Calculated properties

According to r²SCAN, Mn3Co6Ge2Si (space group P-3m1) has a maximum on-site magnetic moment of 3.18 Bohr magnetons, a net magnetization of 1.29 T, an abs((N_↑ − N_↓)/(N_↑ + N_↓)) at E$_{F}$ of 92 % and a FM stabilisation energy against the most favourable competing order of 102 meV per magnetic atom.
At the r²SCAN level, thallium calcium zirconium fluoride (TlCaZrF$_{7}$) (space group Cmcm, no. 63) shows a calculated density of 4.76 g/cc, an energy relative to competing phases of 2 meV/atom and a cohesive energy (E$_{coh}$) of 5.32 eV atom⁻¹.
According to r²SCAN, BaPt (space group Pnma) has a net spin moment of 0.00 μB per atom.
According to r²SCAN, nickel(III) oxide hydroxide (NiO(OH)) (space group C2/c, no. 15) has an average volume per atom of 8.4 A^3/atom.
At the GGA-PBE level, terbium osmium silicide (TbOs$_{2}$Si$_{2}$) (space group I4/mmm, no. 139) (remark: 4f moments left out) shows a net spin moment of 0.00 μB per atom.
At the r2SCAN+rVV10 level, Zn$_{2}$NI (space group Pnma, no. 62) shows a ΔH$_{f}$ of -0.36 eV atom⁻¹.
At the GGA-PBE level, Ti$_{4}$SiC$_{3}$ MAX phase shows an average volume per atom of 11.6 A^3/atom.
According to r2SCAN+U fit to orders, CoF3 (space group Ibam) has a width of the magnon spectrum from mapping the energies of magnetic orders onto a spin model of 95 meV, a paramagnetic Curie temperature θ$_{p}$ by total-energy mapping of magnetic orders of -812 K, a magnon speed from a fit to the energies of magnetic configurations of 31.8 km s⁻¹ and a mean-field Néel temperature T_N from energy mapping of 728 K.